Within HSE06 with spin–orbit coupling, the InAs0.125P0.875–In0.875Ga0.125As0.375P0.625 heterointerface grown on InP(001) is found to have an electron barrier from the first layer into the second of -0.129 eV, a hole barrier from the first layer into the second of -0.119 eV, a theoretical first layer's gap of 1.23 eV and a theoretical second layer's gap of 0.985 eV. Within HSE06 with spin–orbit coupling, the Cd0.0625Mg0.9375Se–InP heterointerface grown on Cd0.0625Mg0.9375Se(110) (remark: this method failed a lab check: barrier for electrons) is found to have an electron barrier from the first layer into the second of -0.746 eV. InP/GaAs on In0.25Ga0.75As(001) was studied in HSE06 with spin–orbit coupling, where its electron barrier from the first layer into the second equals 0.0284 eV, its hole barrier from the first layer into the second equals -0.414 eV, its theoretical first layer's gap equals 1.41 eV and its theoretical second layer's gap equals 1.03 eV. In experiments on the interface of InP with GaAs, the conduction band offset is 0.43 eV (in size). Al0.4375Ga0.5625As0.3125P0.6875/AlAs0.3125P0.6875 on AlAs0.3125P0.6875(001) was studied in HSE06 with spin–orbit coupling, where its electron barrier from the first layer into the second equals -0.299 eV, its hole barrier from the first layer into the second equals 0.331 eV, its theoretical first layer's gap equals 2.06 eV and its theoretical second layer's gap equals 2.09 eV. Within HSE06 with spin–orbit coupling, the Si0.875Ge0.125–Si0.625Ge0.375 heterointerface grown on Si(001) is found to have an electron barrier from the first layer into the second of 0.0930 eV, a hole barrier from the first layer into the second of -0.259 eV, a theoretical first layer's gap of 1.02 eV and a theoretical second layer's gap of 0.856 eV. the MgS0.5625Se0.4375–Hg0.5625Zn0.4375S0.8125Te0.1875 heterointerface grown on InP(001) was studied in HSE06 with spin–orbit coupling, where its electron barrier from the first layer into the second equals -1.66 eV, its hole barrier from the first layer into the second equals -1.20 eV, its theoretical first layer's gap equals 3.81 eV and its theoretical second layer's gap equals 0.953 eV. CdSe0.375Te0.625/Zn0.1875Cd0.8125Se0.25Te0.75 on Cd0.5625Mg0.4375Te(001) was studied in HSE06 with spin–orbit coupling, where its electron barrier from the first layer into the second equals 0.129 eV, its hole barrier from the first layer into the second equals -0.0918 eV, its theoretical first layer's gap equals 1.08 eV and its theoretical second layer's gap equals 1.12 eV. the Si0.90625Ge0.09375–Si0.71875Ge0.28125 heterointerface grown on Si(001) was studied in HSE06 with spin–orbit coupling, where its electron barrier from the first layer into the second equals 0.0643 eV, its hole barrier from the first layer into the second equals -0.196 eV, its theoretical first layer's gap equals 1.05 eV and its theoretical second layer's gap equals 0.915 eV. Within HSE06 with spin–orbit coupling, the Si0.21875Ge0.78125–Ge heterointerface grown on Si0.25Ge0.75(001) is found to have an electron barrier from the first layer into the second of -0.00789 eV, a hole barrier from the first layer into the second of -0.226 eV, a theoretical first layer's gap of 0.938 eV and a theoretical second layer's gap of 0.704 eV. the Si0.375Ge0.5Sn0.125–Si0.375Ge0.625 heterointerface grown on Ge(001) was studied in HSE06 with spin–orbit coupling, where its electron barrier from the first layer into the second equals -0.194 eV, its hole barrier from the first layer into the second equals 0.106 eV, its theoretical first layer's gap equals 0.807 eV and its theoretical second layer's gap equals 0.719 eV. the ZnSe0.6875Te0.3125–Hg0.0625Zn0.5625Cd0.375Se0.9375Te0.0625 heterointerface grown on MgSe(110) was studied in HSE06 with spin–orbit coupling, where its electron barrier from the first layer into the second equals -0.439 eV, its hole barrier from the first layer into the second equals 0.338 eV, its theoretical first layer's gap equals 1.60 eV and its theoretical second layer's gap equals 1.50 eV. Within HSE06 with spin–orbit coupling, the Si0.625Ge0.375–Si0.3125Ge0.6875 heterointerface grown on Si(001) is found to have an electron barrier from the first layer into the second of 0.122 eV, a hole barrier from the first layer into the second of -0.327 eV, a theoretical first layer's gap of 0.856 eV and a theoretical second layer's gap of 0.651 eV. Within HSE06 with spin–orbit coupling, the Hg0.1875Cd0.0625Mg0.75S0.875Se0.125–ZnS0.375Se0.625 heterointerface grown on ZnS0.125Se0.875(001) is found to have an electron barrier from the first layer into the second of 0.382 eV, a hole barrier from the first layer into the second of -0.753 eV, a theoretical first layer's gap of 2.92 eV and a theoretical second layer's gap of 2.55 eV. the β-In0.25Ga1.75O3–β-Ga2O3 heterointerface grown on β-In0.25Ga1.75O3(−201) was studied in a dielectric-dependent hybrid with spin–orbit coupling, where its electron barrier from the first layer into the second equals -0.0110 eV, its theoretical first layer's gap equals 4.76 eV and its theoretical second layer's gap equals 4.80 eV. In0.125Ga0.875As/GaAs on In0.125Ga0.875As(001) was studied in HSE06 with spin–orbit coupling, where its electron barrier from the first layer into the second equals 0.137 eV, its hole barrier from the first layer into the second equals -0.0162 eV, its theoretical first layer's gap equals 1.05 eV and its theoretical second layer's gap equals 1.17 eV. Within HSE06 with spin–orbit coupling, AlAs0.875Sb0.125/AlAs on AlAs(001) is found to have an electron barrier from the first layer into the second of 0.0488 eV, a hole barrier from the first layer into the second of 0.297 eV, a theoretical first layer's gap of 1.65 eV and a theoretical second layer's gap of 1.99 eV.